{"formula": "SbAlP2", "sg": "P-4m2", "case": "at 2 GPa", "xc": "r2SCAN", "unit-cell edge length a [Å]": 3.919, "unit cell dimension c [Å]": 6.260, "ρ_calc [g cm⁻³]": 3.639, "average nearest-neighbor distance [Å]": 2.432, "average distance from the Sb site to its 4 nearest neighbors [Å]": 2.686}
{"formula": "Hg₅SSeTe₃", "sg": "R3m", "xc": "r2SCAN", "unit-cell edge length a [Å]": 4.512, "unit cell dimension c [Å]": 55.22, "ρ_calc [g cm⁻³]": 7.658, "average nearest-neighbor distance [Å]": 2.714, "minimum first-shell coordination distance d_min of Te [Å]": 2.807, "d_max from Te to its first coordination shell [Å]": 2.842}
{"formula": "HfMn3Ga8", "sg": "P3m1", "case": "at 1.5 GPa", "xc": "r2SCAN", "unit-cell edge length a [Å]": 5.186, "unit cell dimension c [Å]": 8.203, "ρ_calc [g cm⁻³]": 7.831, "average nearest-neighbor distance [Å]": 2.647, "minimum first-shell coordination distance d_min of Mn [Å]": 2.918, "d_max from Mn to its first coordination shell [Å]": 3.209}
{"formula": "As₁₀Te₃", "sg": "R3̄m", "case": "external pressure of 3 GPa", "xc": "r2SCAN+D3(BJ)", "unit-cell edge length a [Å]": 3.833, "unit cell dimension c [Å]": 68.21, "ρ_calc [g cm⁻³]": 6.497, "average nearest-neighbor distance [Å]": 2.636, "minimum first-shell coordination distance d_min of Te [Å]": 2.761, "d_max from Te to its first coordination shell [Å]": 2.913}
{"formula": "NiCr₂SnO₆", "sg": "R3", "case": "(112̄0)-plane biaxial strain: -0.75%", "xc": "r2SCAN", "unit-cell edge length a [Å]": 5.093, "unit cell dimension c [Å]": 13.65, "ρ_calc [g cm⁻³]": 6.088, "average nearest-neighbor distance [Å]": 1.980, "minimum first-shell coordination distance d_min of Sn [Å]": 2.020, "d_max from Sn to its first coordination shell [Å]": 2.138}
{"formula": "CO2", "sg": "Pbcn", "xc": "HSE06+D3", "unit-cell edge length a [Å]": 4.864, "unit-cell parameter b [Å]": 6.423, "unit cell dimension c [Å]": 5.939, "ρ_calc [g cm⁻³]": 1.575, "average nearest-neighbor distance [Å]": 1.162, "minimum first-shell coordination distance d_min of C [Å]": 1.162, "observed": "CO2 (solid, Pa-3): density = 1595.2 kg/m³ (173.15 K, solid at equilibrium with its vapour)"}
{"formula": "OsRhPtNi", "sg": "Pmmm", "case": "(010)-plane biaxial strain: +2.4%", "xc": "r2SCAN", "unit-cell edge length a [Å]": 3.836, "unit-cell parameter b [Å]": 3.697, "unit cell dimension c [Å]": 3.900, "ρ_calc [g cm⁻³]": 16.42, "average nearest-neighbor distance [Å]": 2.664, "minimum first-shell coordination distance d_min of Ni [Å]": 2.664}
{"formula": "NaLaSn₂O₆", "sg": "P4/mmm", "xc": "r2SCAN", "unit-cell edge length a [Å]": 4.025, "unit cell dimension c [Å]": 8.162, "ρ_calc [g cm⁻³]": 6.220, "average nearest-neighbor distance [Å]": 2.175}
{"formula": "Cu₂CdSiTe₄", "sg": "Fmm2", "xc": "HSE06", "unit-cell edge length a [Å]": 8.712, "unit-cell parameter b [Å]": 8.716, "unit cell dimension c [Å]": 11.90, "ρ_calc [g cm⁻³]": 5.719, "average nearest-neighbor distance [Å]": 2.590, "observed": "Cu2CdSiTe4 (tetragonal, I-42m): density = 5.8811 g/cm³ (calculated from X-ray cell)"}
{"formula": "NbRu₃", "sg": "I4/mmm", "xc": "r2SCAN", "unit-cell edge length a [Å]": 3.860, "unit cell dimension c [Å]": 7.834, "ρ_calc [g cm⁻³]": 11.27, "average nearest-neighbor distance [Å]": 2.729, "minimum first-shell coordination distance d_min of Nb [Å]": 2.729, "d_max from Nb to its first coordination shell [Å]": 2.750}
{"formula": "Mn₃AuN", "sg": "P4̄m2", "xc": "r2SCAN", "unit-cell edge length a [Å]": 4.074, "unit cell dimension c [Å]": 3.965, "ρ_calc [g cm⁻³]": 9.480, "average nearest-neighbor distance [Å]": 2.169, "minimum first-shell coordination distance d_min of Au [Å]": 2.802, "d_max from Au to its first coordination shell [Å]": 2.884}
{"formula": "S", "sg": "P3₂21", "case": "(112̄0)-plane biaxial strain: +3%", "xc": "HSE06+D3", "unit-cell edge length a [Å]": 8.181, "unit cell dimension c [Å]": 4.456, "ρ_calc [g cm⁻³]": 1.898, "average nearest-neighbor distance [Å]": 2.055, "minimum first-shell coordination distance d_min of S [Å]": 2.053, "d_max from S to its first coordination shell [Å]": 2.058, "observed": "unstrained S (α-S8, Fddd): density = 2.069 g/cm³"}